When the (Ca_Al–F_O) defect complex in α-alumina (charge -1, spin 1/2, about C1 symmetry, nucleus: O with 4 Al at 1.86 to 1.98 Å, 1.91 Å from the atom with the most spin) is calculated with DD-PBE0 on HSE06 geometries (remark: this charge is never the stable one), the ¹⁷O A_iso is -54.8 MHz, the anisotropic part b of the ¹⁷O hyperfine interaction (A∥ = a_iso + 2b) is -3.45 MHz, the e²qQ/h for ¹⁷O is 2.33 MHz and the site spin magnetisation (Voronoi-cell integration) is 0.029 electrons.